{"compound": "a single Pt adatom on monolayer 1T-SnS2", "method": "r2SCAN+rVV10", "distance to the nearest S atom (at its lowest site) [Å]": 2.30, "height above the clean surface's outermost atom (at its lowest site) [Å]": 0.09, "Bader charge (at its lowest site) [e]": -0.08, "magnitude of its Hirshfeld spin moment (at its lowest site) [μB]": 0.00}
{"compound": "isolated Ni adatom on monolayer WS2 under 3% biaxial tensile strain", "method": "r2SCAN+rVV10", "distance to the nearest S atom (at its lowest site) [Å]": 2.12, "height above the clean surface's outermost atom (at its lowest site) [Å]": 0.92, "Bader charge (at its lowest site) [e]": 0.38, "magnitude of its Hirshfeld spin moment (at its lowest site) [μB]": 0.00}
{"compound": "isolated Mn adatom on monolayer MoS2 under 3% biaxial tensile strain", "method": "r2SCAN+rVV10", "remark": "may depend on the cell and k-mesh; functionals disagree on its spin", "distance to the nearest S atom (at its lowest site) [Å]": 2.52, "height above the clean surface's outermost atom (at its lowest site) [Å]": 1.63, "Bader charge (at its lowest site) [e]": 0.81, "magnitude of its Hirshfeld spin moment (at its lowest site) [μB]": 5.34}
{"compound": "isolated Re atom adsorbed on the basal plane of single-layer 1T-ZrS2", "method": "r2SCAN+rVV10", "distance to the nearest S atom (at its lowest site) [Å]": 2.27, "height above the clean surface's outermost atom (at its lowest site) [Å]": 0.56, "Bader charge (at its lowest site) [e]": 0.43, "magnitude of its Hirshfeld spin moment (at its lowest site) [μB]": 0.77}